Computed values

With AM05, we obtain for CuIrMg4 (#97) (at a pressure of 2.5 GPa) a volume of 17.3 Å³ per atom. Calculations on TiPtAu (P4/nmm) with MACE-MPA-0 (machine-learned potential) yield a bulk modulus of 178 GPa. Calculations on B2 AlY with PBEsol (remark: without LO-TO splitting) yield a top optical phonon of 237 cm⁻¹. Calculations on NiLa (#63) with vdW-DF yield a volume of 23.6 Å³ per atom. Calculations on AlZnAu2Li (#156) (in the MgAu2ZnAl lattice) with r2SCAN yield a resistivity from phonons at 300 K (in the basal plane) of 16.00 μΩ cm, a resistivity from phonons at 300 K (along c) of 10.70 μΩ cm, an electron-phonon coupling constant λ of 0.622 and an electrons' mean free path at 300 K of 8.150 nm. Calculations on MgCd3S3Te (#156) with PET-OMAD-S (machine-learned potential) (remark: without LO-TO splitting) yield a top optical phonon of 342 cm⁻¹. Calculations on SnCsH (#40) with r2SCAN0 yield a calculated band gap of 1.87 eV. Calculations on LuKO2 (#166) with B3LYP yield a calculated smallest direct gap of 5.608 eV.